crystal & case & functional & remark & average effective coordination number of Ca & average bond length l$_{av}$ of Ca [Å] & average effective coordination number of Hf & average bond length l$_{av}$ of Hf [Å] & average effective coordination number of O & average bond length l$_{av}$ of O [Å] \\
\hline
P21/c HfO$_2$ with 3.12% of the cations replaced by Ca, charge-balanced by O vacancies at 1.56% site concentration & clamped to the polar phase's (111) plane at -2% biaxial strain, in its own lowest orientation, one quasi-random Hf31CaO63 cell & r2SCAN+rVV10 & the monoclinic phase is strongly distorted & 5.7 & 2.254 & 6.3 & 2.108 & 3.3 & 2.113 \\